Computed values

r²SCAN predicts that tetragonal LaAl (I4/mmm, No. 139) has an electronic DOS in a window of about ±0.2 eV centered on the Fermi energy of 0.870 states/eV per atom.

OFR2 gives orthorhombic W₃Mo (Cmcm, No. 63) an electronic DOS in a window of about ±0.2 eV centered on the Fermi energy of 0.452 states/eV per atom.

r²SCAN predicts that hexagonal Re₃SnGe₂ (P6/mmm, No. 191) (in the Mn₃SnGe₂ lattice) has an electronic DOS in a window of about ±0.2 eV centered on the Fermi energy of 0.673 states/eV per atom.

r²SCAN+D3(BJ) predicts that trigonal Ti₂SnS₅Se (P3m1, No. 156) has an electronic DOS in a window of about ±0.2 eV centered on the Fermi energy of 0.091 states/eV per atom.

r²SCAN gives tetragonal SrAu₂Si₂ (I4/mmm, No. 139) (in the SrCu₂Si₂ lattice) an electronic DOS in a window of about ±0.2 eV centered on the Fermi energy of 0.240 states/eV per atom, an intraband plasma frequency ωp (isotropic average) of 5.916 eV, a basal-plane Drude plasma energy ħω_p of 5.701 eV, an intraband plasma frequency ωp (E ∥ c) of 6.324 eV, an orientationally averaged ρλ figure of merit of 14.04 10⁻¹⁶ Ω m² and a ρ0λ within the basal plane of 15.27 10⁻¹⁶ Ω m².

GGA-PBEsol gives hexagonal Cu₃O (P6₃22, No. 182) an electronic DOS in a window of about ±0.2 eV centered on the Fermi energy of 0.179 states/eV per atom.

LDA predicts that cubic Ni₃AgN (Pm-3m, No. 221) has an electronic DOS in a window of about ±0.2 eV centered on the Fermi energy of 1.010 states/eV per atom and a largest atomic spin magnetic moment of 0.000 Bohr magnetons.

GGA-PBEsol gives rhombohedral Sr₂CuZn (R3m, No. 160) an electronic DOS in a window of about ±0.2 eV centered on the Fermi energy of 0.653 states/eV per atom and an average electron speed at the Fermi level of 5.052 10⁵ m/s.

LAK gives tetragonal Ni₂B (I4/mcm, No. 140) (+2% isotropic strain within the (001) plane) an electronic DOS in a window of about ±0.2 eV centered on the Fermi energy of 0.645 states/eV per atom.

HISS gives tetragonal PtSiP₂ (P-4m2, No. 115) an electronic DOS in a window of about ±0.2 eV centered on the Fermi energy of 0.201 states/eV per atom and an average electron speed at the Fermi level of 7.723 10⁵ m/s.

GGA-PBEsol predicts that CeNiAs (P63/mmc) has an electronic DOS in a window of about ±0.2 eV centered on the Fermi energy of 2.111 states/eV per atom, a spin polarisation near the Fermi level of 54.73 %, a Voigt–Reuss–Hill shear modulus of 53.83 GPa, a Hill-averaged Young's modulus of 139.8 GPa, a second-order elastic constant C11 of 205.6 GPa and a second-order elastic constant C12 of 112.7 GPa.

HSE06 predicts that hexagonal BaGeP (P-6m2, No. 187) has an electronic DOS in a window of about ±0.2 eV centered on the Fermi energy of 0.365 states/eV per atom and an average electron speed at the Fermi level of 7.699 10⁵ m/s.

GGA-PBEsol predicts that hexagonal NbCuB (P-62m, No. 189) has an electronic DOS in a window of about ±0.2 eV centered on the Fermi energy of 0.469 states/eV per atom, a Voigt–Reuss–Hill shear modulus of 149.0 GPa, a Hill-averaged Young's modulus of 371.8 GPa, a second-order elastic constant C11 of 415.8 GPa, a second-order elastic constant C12 of 144.0 GPa and a second-order elastic constant C13 of 176.3 GPa.

rSCAN gives B2 VRu (Pm-3m, No. 221) (-2% isotropic strain within the (111) plane) an electronic DOS in a window of about ±0.2 eV centered on the Fermi energy of 1.513 states/eV per atom, an average electron speed at the Fermi level of 3.224 10⁵ m/s, a strain energy per atom of 14.00 meV/atom and a mean biaxial stress (tension positive) of -8.544 GPa.

r²SCAN+SOC gives orthorhombic W₂AlRh (Pmm2, No. 25) an electronic DOS in a window of about ±0.2 eV centered on the Fermi energy of 0.488 states/eV per atom and an average electron speed at the Fermi level of 4.140 10⁵ m/s.

GGA-PBEsol gives rhombohedral Sn₂AsSe (R-3m, No. 166) (in the Sn₂AsTe lattice) an electronic DOS in a window of about ±0.2 eV centered on the Fermi energy of 0.621 states/eV per atom, an average electron speed at the Fermi level of 6.282 10⁵ m/s, an intraband plasma frequency ωp (isotropic average) of 5.821 eV, a basal-plane Drude plasma energy ħω_p of 5.985 eV, an intraband plasma frequency ωp (E ∥ c) of 5.477 eV and an orientationally averaged ρλ figure of merit of 11.02 10⁻¹⁶ Ω m².

TM predicts that hexagonal Sc₄Al₃ (P6/mmm, No. 191) has an electronic DOS in a window of about ±0.2 eV centered on the Fermi energy of 1.184 states/eV per atom.

HSE06 gives monoclinic ZrTi₃C₂ (Pm, No. 6) an electronic DOS in a window of about ±0.2 eV centered on the Fermi energy of 0.471 states/eV per atom.

r²SCAN predicts that NbZn2 (Immm) (on the lattice of NbPd2) has an electronic DOS in a window of about ±0.2 eV centered on the Fermi energy of 0.927 states/eV per atom and an average electron speed at the Fermi level of 3.160 10⁵ m/s.

r²SCAN gives tetragonal SrZn₄Si₃ (P4/mmm, No. 123) an electronic DOS in a window of about ±0.2 eV centered on the Fermi energy of 0.213 states/eV per atom.

LDA predicts that tetragonal AgY₂Sc (P4/mmm, No. 123) (in the MgY₂Sc lattice) has an electronic DOS in a window of about ±0.2 eV centered on the Fermi energy of 1.699 states/eV per atom and an average electron speed at the Fermi level of 1.948 10⁵ m/s.

HISS gives tetragonal Mg₄IrCu (I422, No. 97) (at a pressure of 2.5 GPa) an electronic DOS in a window of about ±0.2 eV centered on the Fermi energy of 0.123 states/eV per atom.

LDA predicts that trigonal Ta₂WSiC₄ (P3m1, No. 156) (+0.8% isotropic strain within the (0001) plane) has an electronic DOS in a window of about ±0.2 eV centered on the Fermi energy of 0.497 states/eV per atom, a strain energy per atom of 1.574 meV/atom and a mean biaxial stress (tension positive) of 2.445 GPa.

r²SCAN gives trigonal CaNi₂AgZn₂ (P-3m1, No. 164) an electronic DOS in a window of about ±0.2 eV centered on the Fermi energy of 0.472 states/eV per atom.

GGA-PBEsol gives rhombohedral CoNiGe₄ (R-3m, No. 166) (at a pressure of 5 GPa) an electronic DOS in a window of about ±0.2 eV centered on the Fermi energy of 0.305 states/eV per atom.

GGA-PBEsol gives tetragonal TaAu (P4/nmm, No. 129) (in the TaPt lattice) an electronic DOS in a window of about ±0.2 eV centered on the Fermi energy of 0.915 states/eV per atom and an average electron speed at the Fermi level of 3.010 10⁵ m/s.

HSEsol predicts that CoAg5 (Cmmm) (on the lattice of PtAg5) has an electronic DOS in a window of about ±0.2 eV centered on the Fermi energy of 0.238 states/eV per atom, a spin polarisation near the Fermi level of -3.69 % and a largest atomic spin magnetic moment of 2.071 Bohr magnetons.

BLYP predicts that tetragonal ScIrGa₅ (P4/mmm, No. 123) has an electronic DOS in a window of about ±0.2 eV centered on the Fermi energy of 0.360 states/eV per atom.

r²SCAN predicts that V2AlC MAX phase (P63/mmc) (-0.5% biaxial strain in the (11-20) plane) has an electronic DOS in a window of about ±0.2 eV centered on the Fermi energy of 0.539 states/eV per atom, a strain energy per atom of 0.755 meV/atom and a mean biaxial stress (tension positive) of -2.065 GPa.

r²SCAN gives Cr3N (P6322) (-1.5% biaxial strain in the (0001) plane) an electronic DOS in a window of about ±0.2 eV centered on the Fermi energy of 0.870 states/eV per atom, a strain energy per atom of 6.921 meV/atom and a mean biaxial stress (tension positive) of -7.827 GPa.

GGA-PBEsol predicts that tetragonal TiPd₄ (I4/m, No. 87) has an electronic DOS in a window of about ±0.2 eV centered on the Fermi energy of 1.000 states/eV per atom, a Voigt–Reuss–Hill shear modulus of 66.04 GPa, a Hill-averaged Young's modulus of 178.6 GPa, a second-order elastic constant C11 of 276.6 GPa, a second-order elastic constant C12 of 145.5 GPa and a second-order elastic constant C13 of 178.6 GPa.

HSE06 gives hexagonal TiZnAl (P-6m2, No. 187) an electronic DOS in a window of about ±0.2 eV centered on the Fermi energy of 0.309 states/eV per atom, an average electron speed at the Fermi level of 4.917 10⁵ m/s, a Voigt–Reuss–Hill shear modulus of 89.12 GPa, a Hill-averaged Young's modulus of 213.4 GPa, a second-order elastic constant C11 of 234.0 GPa and a second-order elastic constant C12 of 71.69 GPa.